compound	system	functional	remark	result
gaseous AsMe2(NHtBu)	name: (tert-butylamino)dimethylarsine	ωB97M-V//ωB97X-D3(BJ)	-	change in cation energy upon geometry optimization from the neutral structure -0.92 eV
gaseous PtMe3(NH2)	name: amidotrimethylplatinum	ωB97M-V//ωB97X-D3(BJ)	-	change in cation energy upon geometry optimization from the neutral structure -0.69 eV; ΔE for anion relaxation from the neutral equilibrium structure -1.07 eV
gaseous Zn(NMe2)	name: (dimethylamido)zinc	ωB97M-V//ωB97X-D3(BJ)	the ion is at best metastable	change in cation energy upon geometry optimization from the neutral structure -0.23 eV
gaseous VO(OEt)3	name: triethoxooxovanadium	ωB97M-V//ωB97X-D3(BJ)	-	change in cation energy upon geometry optimization from the neutral structure -0.52 eV; ΔE for anion relaxation from the neutral equilibrium structure -1.01 eV